* BaAgInP<sub>2</sub> (1 1 0) (C2/m, No. 12), film thickness 8.1 Å: PBEsol electron affinity 2.61 eV
* ordered Ga<sub>0.25</sub>Al<sub>0.75</sub>P<sub>0.5</sub>Sb<sub>0.5</sub> (Cm, No. 8): HSE06 (remark: doubtful: two programs disagree under PBEsol) mean electron effective mass 0.32 electron masses
* BaLaSb (I4/mmm, No. 139), Bi<sub>Sb</sub>, 1 of 10 replaced: SCAN+rVV10 (remark: doubtful: it includes the strain energy of another functional's geometry) substitution energy 0.28 eV
* weberite-type Na<sub>2</sub>Te<sub>2</sub>O<sub>7</sub>, Ag<sub>Na</sub> (site 1 of 2), 1 of 8 replaced: r2SCAN substitution energy 3.41 eV
* Ni<sub>2</sub>PtF<sub>8</sub> (0 0 1) (C2/m, No. 12), film thickness 8.3 Å: GAM (remark: not the ground state) net magnetic moment 0.36 μB per atom
* ScInAl (P-6m2), neutral In-on-Sc antisite, 36-atom cell, from the pure elements: HSE06 (remark: doubtful: it includes the strain energy of another functional's geometry) formation energy 2.12 eV
* CdInGaO4 (Cm), neutral Cd vacancy, 28-atom cell: PBEsol theoretical widest gap near the Fermi level 0.415 eV, theoretical gap between filled and empty levels 0.000 eV
* Au<sub>3</sub>InSb<sub>2</sub> (1 0 0) (I4/mmm, No. 139), film thickness 4.0 Å: r2SCAN (remark: doubtful) work function 4.89 eV
* LaRhAgGa2 (P4/nmm), (100) surface, 4.3 Å film: r2SCAN surface energy 1.10 J/m²
* NbSn<sub>2</sub>PtTe<sub>4</sub>Se<sub>4</sub> (P2/m, No. 10): SCAN+rVV10 formation energy -0.33 eV per atom
* TaMoSSe3 (P3m1), P substituting for S (next to 3 Mo), 1 in 6: r2SCAN+D3(BJ) substitution energy 1.70 eV
* SrCu2SiS4 (I-42m), In substituting for Si, 1 in 4: r2SCAN+D3(BJ)-ATM largest spin moment on one atom 0.063 μB